Calculated properties

Formula & Case & Theory & N 2p share of the orbital emptied by vertical ionization [%] & C 2p share of the orbital emptied by vertical ionization [%] & H 1s share of the orbital emptied by vertical ionization [%] & P 3p share of the orbital emptied by vertical ionization [%] & Root-mean-square radius of the orbital emptied by vertical ionization [Å] \\
\hline
gaseous PH(NEt2)2 & name: bis(diethylamino)phosphine & ωB97M-V//ωB97X-D3(BJ) & 73 & 10 & 8 & 4 & 2.1 \\